DFT results

We ran ωB97M-V//r2SCAN+rVV10 with a CCSD(T) cluster correction on the reaction GeH4(g) + Cl* → H* + GeH3Cl(g) (exchange with a surface group; the two bonds swap partners) at a surface Si atom on Si(001)-(2×1):Cl at an in-plane strain of −1.5% (lateral cell area of 2.29 nm²) (remark: not checked against measurements) and found that its adsorption energy before reaction, E(adsorbed) − E(separated) is -0.16 eV, its reaction energy from separated reactants to separated products is 0.23 eV and its E_rxn with the gaseous product still adsorbed, relative to the separated reactants is 0.21 eV. When the reaction O-H* + Ir(MeCp)(chd) → O-Ir(chd)* + MeCpH (first ligand exchange; chd = 1,3-cyclohexadiene) on α-cristobalite SiO2(101) with 4.9 single silanols per nm² (1.63 nm² cell) is calculated with RPBE//r2SCAN+rVV10 (remark: not checked against measurements), the adsorption energy before reaction, E(adsorbed) − E(separated) is 0.30 eV, the reaction energy from separated reactants to separated products is 1.34 eV, the ΔE_rxn from the separated reactants to the separated products, at the most favourable site found is 1.26 eV, the E_rxn with the gaseous product still adsorbed, relative to the separated reactants is 1.35 eV and the product desorption energy is -0.01 eV. When the etch step (*N)2(*NH)SiF + HCl(g) → (*N)2SiClF···*NH2 (HCl adding across the Si-N back bond (to *NH)) on β-Si3N4(0001) slab covered with 6.0 F/nm² and 6.0 NH/nm² (1.50 nm² slab model) is calculated with rev-vdW-DF2//r2SCAN+rVV10 (remark: not checked against measurements), the E_ads = E(surface + reactant) − E(surface) − E(reactant) is -0.23 eV and the relative energy of the product (separated reactants = 0) is 0.76 eV. We ran rev-vdW-DF2//r2SCAN+rVV10 on the reaction PH3(g) → PH2* + H* (dissociative adsorption; PH2 goes to the Si atom and H to the C atom) at an atom of a step's edge and a top atom bonded to it (bare Si and bare C) on H-covered 4H-SiC(000-1) with bilayer steps, apart from the reacting sites (lateral cell area of 2.62 nm²) (remark: not checked against measurements) and found that its adsorption energy before reaction, E(adsorbed) − E(separated) is -0.73 eV and its product energy referenced to the separated reactants is -2.76 eV. We ran HSE06-D3(BJ)//r2SCAN+rVV10 on the etch step (*Si)2SiF2 + HF(g) → (*Si)SiF3 + *SiH (HF breaking the Si-Si back bond; once the site has reacted with 1 HF) on dimerized Si0.5Ge0.5(100)-(2×1) with all dimer atoms singly capped by hydrogen (Si site, nearest neighbors before the step: F 1.60 Å, F 1.61 Å, Si 2.34 Å, Si 2.35 Å, bond broken: 2.35 Å, cell area: 1.22 nm²) (remark: not checked against measurements; one random arrangement of the alloy) and found that its E_ads = E(surface + reactant) − E(surface) − E(reactant) is -0.26 eV and its relative energy of the product (separated reactants = 0) is -1.08 eV. When the reaction O-H* + Hf(NEt2)4 → O-Hf(NEt2)3* + HNEt2 (first ligand exchange) on hydroxylated monoclinic HfO2(-111) with 2.3 terminal and 2.3 bridging OH/nm² (lateral cell area of 1.31 nm²) is calculated with HSE06-D3(BJ)//r2SCAN+rVV10 (remark: not checked against measurements), the adsorption energy before reaction, E(adsorbed) − E(separated) is -2.31 eV, the reaction energy from separated reactants to separated products is -2.84 eV, the ΔE_rxn from the separated reactants to the separated products, at the most favourable site found is -3.21 eV and the E_rxn with the gaseous product still adsorbed, relative to the separated reactants is -2.50 eV. When the reaction Ge-H* + ZnEt2 → Ge-ZnEt* + C2H6 (ligand exchange on a hydrogen-ended surface) on Ge(100) (2×1) surface with two H per dimer, one on each dimer atom (lateral cell area of 1.28 nm²) is calculated with rev-vdW-DF2//r2SCAN+rVV10 (remark: not checked against measurements), the adsorption energy before reaction, E(adsorbed) − E(separated) is -0.45 eV, the reaction energy from separated reactants to separated products is -1.29 eV, the E_rxn with the gaseous product still adsorbed, relative to the separated reactants is -1.45 eV and the product desorption energy is 0.17 eV.